TASK run on Al on Si's site with added H near the interface of nitrided SiO2 on 4H-SiC(11-20), 2.1 Å into the 4H-SiC from interface 1 (remark: one site in one model; one charge is only metastable; its depth differs with its charge; the same calculation in HSE06 missed its lab check) finished: trap energy ET − EV for the 0/-2 transition, with EV of 4H-SiC = 3.27 eV